Simulation summary

[r2SCAN+rVV10] α-cristobalite SiO2(101) with 4.9 single silanols per nm², surface O atom (bonded to Si, and to B of the adsorbate; 0.3 Å below the adsorbate-free surface's top heavy atom) beside the adsorbed product of the step O-H* + BCl3 → O-BCl2* + HCl, coverage 0.61 per nm² (remark: the product may have lower forms): internuclear distance of the oxygen-silicon bond = 1.64 Å, d(O–B_ads) = 1.34 Å